Simulation summary

Compound	Symmetry	Theory	Result
BaPbF6	C2/m	r²SCAN+rVV10	density ρ 6.45 g/cm3; formation energy with respect to competing phases 31 meV per atom; E_coh per atom 4.31 eV atom⁻¹
KPaO3	Pm-3m	r²SCAN+rVV10	density ρ 6.44 g/cm3; formation energy with respect to competing phases -62 meV per atom; E_coh per atom 6.66 eV atom⁻¹
AgAlTe2	I-42d	r²SCAN+rVV10	density ρ 5.35 g/cm3; formation energy with respect to competing phases -32 meV per atom; E_coh per atom 3.38 eV atom⁻¹
CaTc2Si2	I4/mmm	r2SCAN	density ρ 5.58 g/cm3; E_coh per atom 5.28 eV atom⁻¹; density of states at the Fermi energy 0.496 per eV per atom
Mo5Ge3C	P63/mcm	r2SCAN	density ρ 9.34 g/cm3; formation energy with respect to competing phases 78 meV per atom; E_coh per atom 5.34 eV atom⁻¹; density of states at the Fermi energy 0.65 per eV per atom
Y3NiIn3Ga2	P-62m	r2SCAN	density ρ 6.94 g/cm3; E_coh per atom 4.02 eV atom⁻¹; density of states at the Fermi energy 0.277 per eV per atom
MgH3SCl3	Pm	r2SCAN	density ρ 2.13 g/cm3; formation energy with respect to competing phases 20 meV per atom
VW2AlC2	P63/mmc	r2SCAN	density ρ 11.04 g/cm3; E_coh per atom 6.77 eV atom⁻¹; density of states at the Fermi energy 0.572 per eV per atom
PSCl	Cc	r²SCAN+D4	density ρ 1.99 g/cm3
CaPt2Si	I4/mcm	r2SCAN	density ρ 10.39 g/cm3; formation energy with respect to competing phases 338 meV per atom; E_coh per atom 5.27 eV atom⁻¹; density of states at the Fermi energy 0.23 per eV per atom
SrCuAsN	P4/nmm	r2SCAN	density ρ 5.84 g/cm3; formation energy with respect to competing phases 109 meV per atom; E_coh per atom 3.94 eV atom⁻¹; density of states at the Fermi energy 0.20 per eV per atom
RbKAsP2	Fmmm	r²SCAN+rVV10	density ρ 2.81 g/cm3; formation energy with respect to competing phases 17 meV per atom; E_coh per atom 2.92 eV atom⁻¹
Ba2CaBr6	P-62m	r²SCAN+rVV10	density ρ 4.78 g/cm3
LiTl3Bi	I4mm	r²SCAN+rVV10	density ρ 10.27 g/cm3; formation energy with respect to competing phases 56 meV per atom; E_coh per atom 2.37 eV atom⁻¹; density of states at the Fermi energy 0.33 per eV per atom
ψ-Au3In2	-	r²SCAN+rVV10	density ρ 13.10 g/cm3; formation energy with respect to competing phases 17 meV per atom; E_coh per atom 3.55 eV atom⁻¹; density of states at the Fermi energy 0.25 per eV per atom
Ba5Sb2Te5F6	Cm	rev-vdW-DF2	density ρ 5.57 g/cm3; formation energy with respect to competing phases 25 meV per atom